Sc3AgAl2 (P4/mmm) (on the lattice of Sc3CuAl2) was studied in DFT-r2SCAN (remark: without LO-TO splitting), where its highest zone-center phonon frequency equals 316 cm-1.